First-principles data

Task: estimate the rSCAN result for ordered Ga<sub>0.5</sub>In<sub>0.5</sub>Bi (No. 160).
Answer: density of states within about 0.2 eV of the Fermi level 0.085 states/eV per atom

Task: estimate the DFT-PBEsol result for C1 Sn1 Ti3 (No. 221).
Answer: density of states within about 0.2 eV of the Fermi level 1.122 states/eV per atom, shear modulus (Hill average) 43.17 GPa, Young's modulus (Hill average) 119.0 GPa, elastic constant C11 218.2 GPa, elastic constant C12 134.0 GPa and elastic constant C44 43.90 GPa

Task: estimate the DFT (LDA) result for AuBiOS (Cmme).
Answer: density of states within about 0.2 eV of the Fermi level 0.044 states/eV per atom, shear modulus (Hill average) 31.70 GPa, Young's modulus (Hill average) 86.23 GPa, Poisson's ratio (Hill average) 0.360, longitudinal speed of sound in a polycrystal 3.676 km/s and transverse speed of sound in a polycrystal 1.719 km/s

Q: What does DFT (r2SCAN) give for ordered Hf<sub>0.5</sub>Ti<sub>0.5</sub>SeTe (No. 156) (-2% biaxial strain in the (0001) plane)?
A: The density of states within about 0.2 eV of the Fermi level is 0.288 states/eV per atom.

Q: What does AM05 give for L21 ZrNi<sub>2</sub>In?
A: The density of states within about 0.2 eV of the Fermi level is 0.800 states/eV per atom and the mean Fermi velocity is 3.353 10⁵ m/s.

Q: What does hybrid DFT (HSE06) give for Hf1 N1 W2 (No. 65)?
A: The density of states within about 0.2 eV of the Fermi level is 0.507 states/eV per atom and the mean Fermi velocity is 4.206 10⁵ m/s.

Q: What does hybrid DFT (HSE06) give for Al3 Ir1 Ni1 Ru1 (No. 156) (on the lattice of RuCoNiAl3)?
A: The density of states within about 0.2 eV of the Fermi level is 0.275 states/eV per atom.

Q: What does DFT (r2SCAN) give for Ni7Ag (Fm-3m) (remark: doubtful)?
A: The density of states within about 0.2 eV of the Fermi level is 1.175 states/eV per atom.

Q: What does WC give for NbO (P4/nmm) (on the lattice of VO)?
A: The density of states within about 0.2 eV of the Fermi level is 0.355 states/eV per atom and the mean Fermi velocity is 6.951 10⁵ m/s.

Q: What does TM give for Au1 Si1 Sr1 (No. 119)?
A: The density of states within about 0.2 eV of the Fermi level is 0.542 states/eV per atom.

Task: estimate the DFT (LDA) result for C1 Ga1 V2 (No. 166).
Answer: density of states within about 0.2 eV of the Fermi level 0.620 states/eV per atom and mean Fermi velocity 3.149 10⁵ m/s

Task: estimate the hybrid DFT (HSE06) result for Al1 In4 N2 Sb3 (No. 160) (on the lattice of In4AlN2As3) (remark: doubtful).
Answer: density of states within about 0.2 eV of the Fermi level 0.119 states/eV per atom

Task: estimate the AM05 result for La2Ni4ZnGe3 (P-4m2) (on the lattice of La2Rh4ZnGe3).
Answer: density of states within about 0.2 eV of the Fermi level 0.758 states/eV per atom

Q: What does BEEF-vdW give for V5Ni (P2/m) (+1.5% biaxial strain in the (001) plane, other dimensions held)?
A: The density of states within about 0.2 eV of the Fermi level is 1.367 states/eV per atom, the energy relative to the unstrained cell is 6.950 meV/atom and the mean in-plane stress, positive in tension is 5.728 GPa.

Q: What does hybrid DFT (HSE06) give for Rh3 Ta1 (No. 194)?
A: The density of states within about 0.2 eV of the Fermi level is 0.485 states/eV per atom.

Task: estimate the HSE03 result for Co1 Ni5 (No. 123) (-0.8% uniaxial strain along [110]).
Answer: density of states within about 0.2 eV of the Fermi level 0.431 states/eV per atom, spin polarisation near the Fermi level -55.68 % and largest spin moment on one atom 2.208 μB

Q: What does vdW-DF2 give for Ag2 Al1 (No. 65)?
A: The density of states within about 0.2 eV of the Fermi level is 0.336 states/eV per atom.

Q: What does vdW-DF3-opt1 give for I1 O5 Sr2 (No. 5)?
A: The density of states within about 0.2 eV of the Fermi level is 0.399 states/eV per atom.

Q: What does hybrid DFT (HSE06) give for Ag1 Ir2 Ru1 (No. 156)?
A: The density of states within about 0.2 eV of the Fermi level is 0.793 states/eV per atom, the mean Fermi velocity is 4.882 10⁵ m/s, the shear modulus (Hill average) is 93.15 GPa, the Young's modulus (Hill average) is 249.0 GPa, the elastic constant C11 is 473.8 GPa and the elastic constant C12 is 196.7 GPa.

Task: estimate the hybrid DFT (HSE06) result for Sc3IrGa2AlGe2 (Amm2).
Answer: density of states within about 0.2 eV of the Fermi level 0.214 states/eV per atom

Q: What does hybrid DFT (HSE06) give for Hf1 N4 Nb1 Zr2 (No. 25)?
A: The density of states within about 0.2 eV of the Fermi level is 0.337 states/eV per atom.

Q: What does DFT (r2SCAN) give for Ta1 W1 (No. 227)?
A: The density of states within about 0.2 eV of the Fermi level is 0.716 states/eV per atom, the mean Fermi velocity is 6.685 10⁵ m/s, the shear modulus (Hill average) is 78.22 GPa, the Young's modulus (Hill average) is 213.2 GPa, the elastic constant C11 is 385.3 GPa and the elastic constant C12 is 196.6 GPa.

Q: What does HISS+SOC give for Ni1 Se2 (No. 164)?
A: The density of states within about 0.2 eV of the Fermi level is 0.331 states/eV per atom and the mean Fermi velocity is 5.193 10⁵ m/s.

Q: What does DFT-PBEsol give for ordered PbGe<sub>0.5</sub>Sn<sub>0.5</sub> (No. 156) (-2.4% biaxial strain in the (0001) plane)?
A: The density of states within about 0.2 eV of the Fermi level is 0.191 states/eV per atom, the energy relative to the unstrained cell is 9.923 meV/atom and the mean in-plane stress, positive in tension is -1.953 GPa.

Task: estimate the DFT (r2SCAN) result for MoCu (Pmma).
Answer: density of states within about 0.2 eV of the Fermi level 0.685 states/eV per atom and mean Fermi velocity 3.959 10⁵ m/s

Task: estimate the DFT-PBEsol result for La1 Pt1 Te1 (No. 187).
Answer: density of states within about 0.2 eV of the Fermi level 0.736 states/eV per atom, mean Fermi velocity 3.626 10⁵ m/s, shear modulus (Hill average) 44.40 GPa, Young's modulus (Hill average) 115.6 GPa, elastic constant C11 190.1 GPa and elastic constant C12 106.8 GPa

Task: estimate the hybrid DFT (HSE06) result for As1 P2 Ta3 (No. 187).
Answer: density of states within about 0.2 eV of the Fermi level 0.118 states/eV per atom, shear modulus (Hill average) 134.9 GPa, Young's modulus (Hill average) 333.5 GPa, elastic constant C11 307.2 GPa, elastic constant C12 123.4 GPa and elastic constant C13 156.8 GPa

Q: What does hybrid DFT (HSE06) give for CaHfNbIr2 (I-4m2) (on the lattice of CaTiNbIr2)?
A: The density of states within about 0.2 eV of the Fermi level is 0.468 states/eV per atom.

Q: What does OFR2 give for Al2 Au3 Sc1 (No. 123)?
A: The density of states within about 0.2 eV of the Fermi level is 0.366 states/eV per atom.

Q: What does hybrid DFT (HSE06) give for Co1 Ni8 (No. 139)?
A: The density of states within about 0.2 eV of the Fermi level is 0.215 states/eV per atom, the spin polarisation near the Fermi level is 6.78 % and the largest spin moment on one atom is 2.230 μB.

Q: What does hybrid DFT (HSE06) give for P1 Pd1 Sr1 (No. 194)?
A: The density of states within about 0.2 eV of the Fermi level is 0.296 states/eV per atom.

Task: estimate the vdW-DF-cx result for Ga1 Nb2 Ti1 (No. 123).
Answer: density of states within about 0.2 eV of the Fermi level 0.982 states/eV per atom